When interstitial H in amorphous In-Si oxide (In:Si = 14:1) (152-atom sample no. 5) is calculated with r2SCAN (remark: a learned potential made the glass; not checked against measurements), the E_mean over all O sites − E_min (lowest found), charge state +1 is 0.98 eV and the site-to-site energy standard deviation over all O sites, charge +1 is 0.43 eV.